Computed values

dissociation step [SnF(H2O)3]⁺ = [SnF(OH)(H2O)2] + H⁺ (aqueous)
functional: PBE0-D3(BJ)/SMD//B3LYP-D4 with no outer waters and a literature proton hydration energy
remark: the same calculation in ωB97M-V/SMD missed its lab check; the method's mean absolute error on like measurements is 4.1 log units
acidity constant pK_a at 25 °C: 4.1

gaseous PbH3⁺, singlet, cation of: lead trihydride
functional: ωB97X-D3(BJ)
distance from central Pb to ligand H: 1.720 Å
angle subtended at Pb by two H atoms: 120 °

In-doped wurtzite AlN with In on 4.17% of cation sites, cell and ions relaxed to zero stress, single Al46In2N48 SQS cell
functional: r2SCAN+rVV10
cell volume divided by the number of cation sites: 21.11 Å3
lattice parameter ratio c/a: 1.604
average internal parameter u: 0.3813

anatase TiO2 with 1 Ba for Ti and 2 Ta for Ti in 8 formula units, lowest arrangement found, stress-free
functional: r2SCAN+rVV10
remark: this method missed its lab check; the rutile cell is probably only metastable; the rutile cell is partly reconstructed; these methods wrongly put other TiO2 phases below rutile
energy relative to rutile: -140.8 meV per formula unit

NF3(ads) on a-InGaZnO4, OH site density 6.9 /nm², associative (non-dissociative) adsorption at 0.86 nm⁻²
functional: ωB97M-V//r2SCAN+rVV10
remark: not checked against measurements; one small patch, and a learned potential made the glass; the surface is metastable, as it has a lower form; at best metastable, as a reacted form is lower in r2SCAN+rVV10
E_ads (negative for stable adsorption): -0.35 eV

surface-bound Ti(C2H5)(CH3)Cl2 on aluminum-terminated Al3Ti(110)
functional: rev-vdW-DF2
net adsorbate charge (Bader partitioning of the electron density): -1.74 e
Δφ on adsorption at 1.4 nm² per adsorbate: -0.12 eV
ω_max of the adsorbate (harmonic): 3001 cm⁻¹

a-InZnO (In:Zn = 1:3), Zn atom (bonded to 3 O and 1 H; to 4 O without the defect; 1.72 Å from the defect) at an O vacancy holding one H (charge +1; as H on metal; the missing O was bonded to 1 In and 3 Zn; nearest metals Zn at 2.0 Å, Zn at 2.0 Å, In at 2.4 Å, Zn at 2.4 Å and Zn at 3.2 Å)
functional: DFT (r2SCAN)
remark: such values missed their lab check; a learned potential made the glass
⁶⁷Zn quadrupole coupling constant (C_Q): 16.2 MHz
EFG tensor asymmetry: 0.26

displacement of H2O from [Ru(NH3)(H2O)5]³⁺ by NH3 to form [Ru(NH3)2(H2O)4]³⁺ in aqueous solution
functional: PBE0-D3(BJ)/SMD//B3LYP-D4 with no outer waters
remark: the same calculation in ωB97M-V/SMD missed its lab check; the method's mean absolute error on like measurements is 8.8 log units
log10 of the complex formation constant at 25 °C: 12.5